Computed values

[rev-vdW-DF2] orthorhombic germanium(II) sulfide, freestanding sheet, 2L: average distance from each atom to its closest neighbor = 2.437 Å, geometric thickness (center to center of the outermost atoms) = 7.877 Å, average spacing between neighboring layers = 5.256 Å
[DFT-PBE] Ag2Tl2AsCl in Pmn21, (100) surface, 6.9 Å film: average distance from each atom to its closest neighbor = 2.670 Å, height difference between the highest and lowest nuclei in the film = 5.646 Å, shortest interatomic distance = 2.426 Å
[DFT-PBE] PtPdSi₄ (112̄0) in R3̄m, t_film = 6.5 Å: average distance from each atom to its closest neighbor = 2.499 Å, height difference between the highest and lowest nuclei in the film = 4.472 Å, shortest interatomic distance = 2.459 Å
[DFT-PBEsol] VIr3 in I4/mmm, (100) surface, 9.5 Å film: average distance from each atom to its closest neighbor = 2.583 Å, height difference between the highest and lowest nuclei in the film = 7.430 Å, shortest interatomic distance = 2.543 Å
[DFT-PBEsol] alpha-Mg3Bi2 in P-3m1, (11-20) surface, 7.0 Å film: average distance from each atom to its closest neighbor = 2.931 Å, height difference between the highest and lowest nuclei in the film = 5.103 Å, shortest interatomic distance = 2.901 Å
[DFT-PBEsol] elemental ruthenium, (101̄0) surface slab, ca. 12 Å thick, outermost ruthenium exchanged for iron: average distance from each atom to its closest neighbor = 2.574 Å, geometric thickness (center to center of the outermost atoms) = 9.651 Å, distance from a substituted site to the nearest host atom in the film = 2.522 Å
[DFT-PBEsol] MnCo₂ (0001) in P3̄m1, t_film = 5.9 Å (remark: doubtful): average distance from each atom to its closest neighbor = 2.362 Å, height difference between the highest and lowest nuclei in the film = 3.814 Å, shortest interatomic distance = 2.362 Å
[DFT (r2SCAN)] rock-salt ytterbium(II) sulfide (001), t_film = 8.5 Å (remark: doubtful): average distance from each atom to its closest neighbor = 2.742 Å, shortest interatomic distance = 2.703 Å